DFT results

1. reconstructed m-HfO2(001) (initially bare) with 2.8 per nm² of O→2 Br substitutions, recoil ejection of HfBr2 from the surface, outward-normal kick to the whole HfBr2 group incl. shared ligands, 3 Hf-O and 2 Br-Hf bonds to the surface, Hf 2.47 Å below the highest atom, 1.06 nm² cell, 0 K, one trajectory, 11.77 eV recoil, departing fragment = kicked atoms plus ligands that stayed on them, minus any that broke away: r2SCAN molecular dynamics (remark: may be off, as the trajectory didn't conserve energy well) M_frag (atomic spheres) at 284.03 fs 0.00 Bohr magnetons, M_frag (atomic spheres) at 380.03 fs 0.00 Bohr magnetons
2. (-111) facet of monoclinic ZrO2, bare before replacement of O by 2 F at 0.8 nm⁻², recoil ejection of ZrF from the surface, outward-normal kick to the whole ZrF group incl. shared ligands, 5 Zr-O, 1 Zr-F and 1 F-Zr bonds to the surface, Zr 1.15 Å below the highest atom, 1.33 nm² cell, 0 K, one trajectory, 21.11 eV recoil, departing fragment = kicked atoms plus ligands that stayed on them, minus any that broke away: r2SCAN molecular dynamics (remark: may be off, as the trajectory didn't conserve energy well) M_frag (atomic spheres) at 8.81 fs 0.00 Bohr magnetons, M_frag (atomic spheres) at 18.42 fs 0.00 Bohr magnetons, M_frag (atomic spheres) at 29.01 fs 0.00 Bohr magnetons, M_frag (atomic spheres) at 39.51 fs 0.00 Bohr magnetons, M_frag (atomic spheres) at 55.5 fs 0.00 Bohr magnetons, M_frag (atomic spheres) at 75.87 fs 0.00 Bohr magnetons